* wurtzite AlN in P63mc, Ge on Al's site next to a vacancy of N, net spin 1 μB at charge -1 and 0 μB at charge -2, in a metastable form at charge -2: HISS (remark: one charge is never the lowest (negative U); a lower electronic state was found; such barriers missed their lab check, and real ones can be far lower) classical capture barrier from the configuration-coordinate curves (electron capture at charge -1) 0.01 eV, Marcus capture barrier (electron capture at charge -1) 0.01 eV
* zinc-blende gallium antimonide in F-43m, #216, Sb-on-Ga antisite defect (Sb_Ga), q = 0: r2SCAN (remark: such values missed their lab check, which had only other elements; one k-point can split like atoms by about 0.3 eV) initial-state Sb 3d binding-energy shift from the perfect crystal (mean over 3 atoms 5.1 Å from the defect's centre) 0.07 eV
* SiH3Cl adsorbed on Ru/Si-terminated CsCl-type RuSi(110) precovered with 2.1 tmm per nm², 0.97 nm² cell, tmm: trimethylenemethane: RPBE//rev-vdW-DF2 (remark: the same calculation in rev-vdW-DF2 missed its lab check on clean surfaces; it may split as it lands) adsorption energy (negative if bound) -0.84 eV
* OH-terminated 4H-SiC(0001), one OH per outermost Si atom, ordered monolayer of the silanetriol C6H7F9O3Si (O-H* + R-Si(OH)3 → O-Si(OH)2R* + H2O, R = 1H,1H,2H,2H-perfluorohexyl), molecular coverage 3.05 nm⁻², 1 per periodic cell: rev-vdW-DF2 (remark: this kind of calculation missed its lab check; on the hexagonally stacked one of this polytype's two terraces; such tilts were far too large; the silanes aren't cross-linked) tilt of the tails from the surface normal 34 degrees
* reaction SiCl* + H* → HCl* + Si* on Co(0001): RPBE//rev-vdW-DF2 (remark: the path's real top is probably higher; only an estimate, as no saddle converged) activation barrier from the separately adsorbed reactants 2.13 eV
* a-InGaZnO (In:Ga:Zn = 2:1:2), Ga atom (neighbours O at 1.84, 1.97, 1.99 and 2.19 Å; H at 1.56 Å; nearest metal Ga at 3.07 Å; 1.56 Å from the defect) at an O vacancy with one H 2.9 Å away (charge -1; as H on metal; the missing O was bonded to 2 Ga and 1 Zn; the metals nearest to the vacant site are In at 2.1 Å, In at 2.1 Å, Zn at 2.2 Å, Zn at 3.3 Å and Ga at 3.4 Å): HSE06 on r2SCAN geometries (remark: such values missed their lab check; a learned potential made the glass; it may ionize in a larger cell; metals trap two of the electrons, and in HSE06 such forms are almost never as stable as charge +1; includes a lasting rearrangement of the glass; the sign means little, as η is near 1) quadrupole coupling C_Q of ⁷¹Ga 19.1 MHz, field-gradient asymmetry η 0.92
* monoclinic HfO2 in P21/c, Y on Hf's site next to interstitial Cu, charge +1, spin 1/2, about C1 symmetry, nucleus: O with 1 Cu at 1.91 Å and 3 Hf at 2.13 to 2.19 Å, 1.91 Å from the atom with the most spin: r2SCAN on HSE06 geometries quadrupole coupling eQVzz/h of ¹⁷O -3.42 MHz, net spin on the atom (in its Voronoi cell) 0.106 electrons
* c-Si (Fd-3m) at a substitutional O doping level of 7.7×10²⁰ cm⁻³ (atomic fraction 1.56%), periodic doping, neutral dopants in a C_2v configuration, cell held at the pristine r2SCAN size and shape, no spin-orbit interaction: HSE06 on r2SCAN geometries (remark: not checked against measurements; one dopant per cell can't show mixed charge states) number of free carriers per dopant in the host's bands 0.00
* HfB2 in P6/mmm, N migration by the interstitial mechanism, at the highest saddle for diffusion within the (001) plane, N next to 1 B: r2SCAN (remark: rough, from a coarse k-mesh) relaxation volume 11.5 Å³
* a-InGaZnO (In:Ga:Zn = 3:1:2), O atom (bonded to 2 In and 2 Zn; 2.61 Å from the defect) (the lower in coupling of 2 such) at interstitial H (charge -1; as H on metal; nearest metals In at 1.9 Å, In at 2.0 Å, Zn at 2.3 Å, Zn at 2.8 Å and In at 3.2 Å): LAK on r2SCAN geometries (remark: such values missed their lab check; a learned potential made the glass; usually not the lowest form at this charge) quadrupole coupling C_Q of ¹⁷O -1.81 MHz
* pristine bixbyite Y2O3(111) surface, ligand transfer O* + SiF4 → O-SiF3* + F*, which hands F to a top Y atom (originally bonded to 5 O), 1.94 nm^2 surface supercell: rev-vdW-DF2//r2SCAN+rVV10 (remark: not checked against measurements; the ligand ends on another atom) reaction energy (from the separated reactants to the product) -2.60 eV
* clean TiN(100), surface Ti atom (bonded to H and 5 N; 0.1 Å above the adsorbate-free surface's top heavy atom) beside the adsorbed product of the step BH3 → BH2* + H*, coverage = 0.86/nm2: RPBE ΔSCF on r2SCAN+rVV10 geometries (remark: its lab check passed, but had no case like this; its calibration, in a metal, may not carry over; the product may have lower forms) core-level Ti 2p3/2 binding energy (from the Fermi level, calibrated to one measured line) 454.90 eV
* zinc-blende boron nitride, Cr dopant on a B site (Cr_B), charge -1, spin 2, about Cs symmetry, nucleus: N with 3 B at 1.49 to 1.51 Å and 1 Cr at 1.86 Å, 1.86 Å from the atom with the most spin, mean of 2 alike: HSE06 principal ¹⁴N hyperfine value (smallest in size) -0.88 MHz, principal ¹⁴N hyperfine value (middle in size) -2.24 MHz, principal ¹⁴N hyperfine value (largest in size) -2.96 MHz, core-polarization part of the isotropic ¹⁴N hyperfine coupling -0.29 MHz
* amorphous In-Ga oxide (In:Ga = 1:1), O atom (bonded to 2 In and 1 Ga; 3.88 Å from the defect) at interstitial H (charge -1; as a hydroxyl; nearest metals Ga at 2.6 Å, In at 2.6 Å, In at 2.6 Å, Ga at 3.1 Å and In at 3.2 Å): r2SCAN (remark: not checked against measurements; a learned potential made the glass; it may ionize in a larger cell; metals trap two of the electrons, and in HSE06 such forms are almost never as stable as charge +1; includes a lasting rearrangement of the glass; without the cell's charged background, about 0.2 eV higher per unit of positive charge; with the core hole its sign may differ) initial-state O 1s binding-energy shift (relative to its element's mean in the defect-free film) -0.36 eV, initial-state O 1s binding-energy shift (relative to the same atom without the defect) -0.08 eV
* Ni(CO)4* dissociation to Ni(CO)3* and CO* on the Si-terminated NiSi2(111) surface at a precoverage of 5.2 I nm⁻², cell cross-section 1.15 nm^2: rev-vdW-DF2 (remark: this method missed its lab check on clean surfaces' barriers; only an estimate, as no saddle converged; it binds differently on the clean surface) energy of the transition state less that on the clean surface, both relative to the gas 0.46 eV
* zinc-blende gallium phosphide, vanadium dopant on a Ga site, lowest-energy structure taken separately for each charge: HSE06 (remark: not checked against measurements) change in formation energy at a hydrostatic volume change of -1.5% (charge -1, Fermi level at the valence band top) 31 meV, change in formation energy at a hydrostatic volume change of +1.5% (charge -1, Fermi level at the valence band top) -32 meV, change in formation energy at -2% biaxial strain in the (001) plane in the most favourable orientation (charge -1, Fermi level at the valence band top) -73 meV, change in formation energy at +2% biaxial strain in the (001) plane in the most favourable orientation (charge -1, Fermi level at the valence band top) -240 meV, change in formation energy at -1% strain under uniaxial stress along [110] in the most favourable orientation (charge -1, Fermi level at the valence band top) -63 meV, change in formation energy at +1% strain under uniaxial stress along [110] in the most favourable orientation (charge -1, Fermi level at the valence band top) -74 meV